When an ordered monolayer of the phosphonic acid C6H2F5O3P (R-PO(OH)2 → RPO3H* + H*, R = pentafluorophenyl, H* on a surface anion) on clean (001) surface of monoclinic HfO2 (1.9 × 10¹⁴ molecules/cm², 1 per cell) is calculated with optB88-vdW on rev-vdW-DF2 geometries (remark: not checked against measurements; the surface may rebuild to a lower form; protons moved, so the layer isn't quite the equation's product; includes a rearrangement of the surface; the reference surface relaxed to a lower form), the energy change per molecule on reaction of the gas with the uncoated surface (negative if energy is released) is -4.79 eV.
We ran optB88-vdW on rev-vdW-DF2 geometries on an ordered monolayer of the carboxylic acid C5H10O2 (R-COOH → RCOO* + H*, R = butyl, H* on a surface anion) on uncovered (110) surface of SnO2 with the rutile structure (3.11 × 10¹⁴ molecules/cm², 2 per cell) (remark: not checked against measurements; sensitive to the slab's thickness) and found that its energy change per molecule on reaction of the gas with the uncoated surface (negative if energy is released) is -2.88 eV.
When an ordered monolayer of the alcohol C8H18O (R-OH → RO* + ½ H2, R = octyl) on bare Pt(111) (4.28 molecules per nm², 2 per cell) is calculated with rev-vdW-DF2 (remark: not checked against measurements), the energy change per molecule on reaction of the gas with the uncoated surface (negative if energy is released) is -0.18 eV, the monolayer formation energy per unit area from the uncoated surface and the gas (negative if favourable) is -0.8 eV/nm² and the φ (uncoated substrate) is 5.99 eV.
When an ordered monolayer of the alcohol C10H5F17O (R-OH → RO* + ½ H2, R = 1H,1H,2H,2H-perfluorodecyl) on bare Ir(111) surface (2.24 × 10¹⁴ molecules/cm², 1 per cell) is calculated with optB88-vdW on rev-vdW-DF2 geometries (remark: not checked against measurements; a thicker slab probably binds a little more strongly), the energy change per molecule on reaction of the gas with the uncoated surface (negative if energy is released) is -1.04 eV.
When an ordered monolayer of the thiol C2H6S (R-SH → RS* + H*, R = ethyl, H* on a surface anion) on unfunctionalized GaN(10-10) (2.43 × 10¹⁴ molecules/cm², 2 per cell) is calculated with rev-vdW-DF2 (remark: not checked against measurements), the energy change per molecule on reaction of the gas with the uncoated surface (negative if energy is released) is -2.81 eV and the monolayer formation energy per unit area from the uncoated surface and the gas (negative if favourable) is -6.8 eV/nm².
When an ordered monolayer of the carboxylic acid C7H5F9O2 (R-COOH → RCOO* + H*, R = 1H,1H,2H,2H-perfluorohexyl, H* on a surface anion) on bare wurtzite ZnO(10-10) (2.98 molecules per nm², 1 per cell) is calculated with r²SCAN+rVV10 on rev-vdW-DF2 geometries (remark: not checked against measurements), the energy change per molecule on reaction of the gas with the uncoated surface (negative if energy is released) is -3.14 eV.
We ran optB88-vdW on rev-vdW-DF2 geometries on an ordered monolayer of the thiol C6H5F9S (R-SH → RS* + ½ H2, R = 1H,1H,2H,2H-perfluorohexyl) on bare Cu(100) (2.63 molecules per nm², 1 per cell) (remark: not checked against measurements; without the metal adatoms that real thiolates bind) and found that its energy change per molecule on reaction of the gas with the uncoated surface (negative if energy is released) is -2.05 eV.
We ran BEEF-vdW on rev-vdW-DF2 geometries on an ordered monolayer of the phosphonic acid C10H6F17O3P (R-PO(OH)2 → RPO3H* + ½ H2, R = 1H,1H,2H,2H-perfluorodecyl) on bare WC(0001), ending in W (3.42 × 10¹⁴ molecules/cm², 1 per cell) (remark: not checked against measurements) and found that its energy change per molecule on reaction of the gas with the uncoated surface (negative if energy is released) is -3.05 eV and its φ (uncoated substrate) is 5.09 eV.
We ran optB88-vdW on rev-vdW-DF2 geometries on an ordered monolayer of the sulfonic acid C18H38O3S (R-SO3H → RSO3* + ½ H2, R = octadecyl) on bare RuAl(110) (3.19 molecules per nm², 2 per cell) (remark: not checked against measurements; r2SCAN+rVV10's magnetism here may be an artefact) and found that its energy change per molecule on reaction of the gas with the uncoated surface (negative if energy is released) is -3.78 eV.
When an ordered monolayer of the phosphonic acid C6H2F5O3P (R-PO(OH)2 → RPO3H* + ½ H2, R = pentafluorophenyl) on bare Mo(110) (4.09 molecules per nm², 2 per cell) is calculated with optB88-vdW on rev-vdW-DF2 geometries (remark: not checked against measurements), the energy change per molecule on reaction of the gas with the uncoated surface (negative if energy is released) is -3.53 eV.
We ran optB88-vdW on rev-vdW-DF2 geometries on an ordered monolayer of the carboxylic acid C13H23F3O2 (R-COOH → RCOO* + ½ H2, R = 12,12,12-trifluorododecyl) on bare Co(0001) surface (4.76 × 10¹⁴ molecules/cm², 1 per cell) (remark: not checked against measurements) and found that its energy change per molecule on reaction of the gas with the uncoated surface (negative if energy is released) is -2.50 eV.
When an ordered monolayer of the amine C10H6F17N (R-NH2 → RNH2*, R = 1H,1H,2H,2H-perfluorodecyl) on bare Rh(111) surface (2.68 × 10¹⁴ molecules/cm², 1 per cell) is calculated with r²SCAN+rVV10 on rev-vdW-DF2 geometries (remark: not checked against measurements), the energy change per molecule on reaction of the gas with the uncoated surface (negative if energy is released) is -2.25 eV and the φ (uncoated substrate) is 5.24 eV.
We ran rev-vdW-DF2 on an ordered monolayer of C6H6O (R-OH → RO* + H*, R = phenyl, H* on a surface anion) on bare monoclinic ZrO2(001) (2.48 molecules per nm², 2 per cell) (remark: not checked against measurements; the surface may rebuild to a lower form) and found that its energy change per molecule on reaction of the gas with the uncoated surface (negative if energy is released) is -2.12 eV and its monolayer formation energy per unit area from the uncoated surface and the gas (negative if favourable) is -5.3 eV/nm².
We ran r²SCAN+rVV10 on rev-vdW-DF2 geometries on an ordered monolayer of the carboxylic acid C11H5F17O2 (R-COOH → RCOO* + ½ H2, R = 1H,1H,2H,2H-perfluorodecyl) on bare Ni(111) surface (2.4 × 10¹⁴ molecules/cm², 1 per cell) (remark: not checked against measurements) and found that its energy change per molecule on reaction of the gas with the uncoated surface (negative if energy is released) is -1.95 eV and its φ (uncoated substrate) is 5.02 eV.
We ran BEEF-vdW on rev-vdW-DF2 geometries on an ordered monolayer of C6H6O (R-OH → RO* + H*, R = phenyl, H* on a surface anion) on clean TiO2 anatase (101) (2.58 × 10¹⁴ molecules/cm², 1 per cell) (remark: not checked against measurements) and found that its energy change per molecule on reaction of the gas with the uncoated surface (negative if energy is released) is -0.93 eV.
When an ordered monolayer of the thiol C4H10S (R-SH → RS* + H*, R = butyl, H* on a surface anion) on bare hexagonal La2O3(0001) (2.99 × 10¹⁴ molecules/cm², 2 per cell) is calculated with r²SCAN+rVV10 on rev-vdW-DF2 geometries (remark: not checked against measurements; includes a rearrangement of the surface), the energy change per molecule on reaction of the gas with the uncoated surface (negative if energy is released) is -1.60 eV.
When an ordered monolayer of the phosphonic acid C10H6F17O3P (R-PO(OH)2 → RPO3H* + ½ H2, R = 1H,1H,2H,2H-perfluorodecyl) on bare Ti(0001) surface (2.25 × 10¹⁴ molecules/cm², 1 per cell) is calculated with BEEF-vdW on rev-vdW-DF2 geometries (remark: not checked against measurements; r2SCAN+rVV10's magnetism here may be an artefact; without spin, though the layer may be magnetic), the energy change per molecule on reaction of the gas with the uncoated surface (negative if energy is released) is -4.49 eV.
When an ordered monolayer of the alcohol C12H26O (R-OH → RO* + H*, R = dodecyl, H* on a surface anion) on unfunctionalized MgO(100) (3.79 × 10¹⁴ molecules/cm², 1 per cell) is calculated with optB88-vdW on rev-vdW-DF2 geometries (remark: not checked against measurements; protons moved, so the layer isn't quite the equation's product), the energy change per molecule on reaction of the gas with the uncoated surface (negative if energy is released) is -2.07 eV.
When an ordered monolayer of the thiol C10H5F17S (R-SH → RS* + H*, R = 1H,1H,2H,2H-perfluorodecyl, H* on a surface anion) on bare AlN(10-10) (2.16 molecules per nm², 1 per cell) is calculated with r²SCAN+rVV10 on rev-vdW-DF2 geometries (remark: not checked against measurements), the energy change per molecule on reaction of the gas with the uncoated surface (negative if energy is released) is -4.22 eV.
We ran r²SCAN+rVV10 on rev-vdW-DF2 geometries on an ordered monolayer of the amine C8H19N (R-NH2 → RNH2*, R = octyl) on unfunctionalized RuO2(110) (5.1 × 10¹⁴ molecules/cm², 2 per cell) (remark: not checked against measurements; r2SCAN+rVV10's magnetism here may be an artefact; without spin, though the layer may be magnetic) and found that its energy change per molecule on reaction of the gas with the uncoated surface (negative if energy is released) is -2.10 eV.
We ran r²SCAN+rVV10 on rev-vdW-DF2 geometries on an ordered monolayer of the amine C8H19N (R-NH2 → RNH2*, R = octyl) on bare Re(0001) surface (5.08 × 10¹⁴ molecules/cm², 1 per cell) (remark: not checked against measurements) and found that its energy change per molecule on reaction of the gas with the uncoated surface (negative if energy is released) is -1.58 eV and its φ (uncoated substrate) is 5.16 eV.
We ran BEEF-vdW on rev-vdW-DF2 geometries on an ordered monolayer of the phosphonic acid C11H25O3P (R-PO(OH)2 → RPO3H* + ½ H2, R = undecyl) on bare Ta(110) surface (5.21 × 10¹⁴ molecules/cm², 2 per cell) (remark: not checked against measurements) and found that its energy change per molecule on reaction of the gas with the uncoated surface (negative if energy is released) is -3.07 eV and its φ (uncoated substrate) is 5.01 eV.